[sX-LDA] Ag2LaLiP2 (space group #164) (remark: doubtful: the gap is so narrow that the bands may be crossed or inverted): calculated band gap = 0.13 eV
[HSE06] ordered ZnSe0.2Te0.8(010) surface (space group #8), 6.4 Å thick layer: calculated band gap = 2.44 eV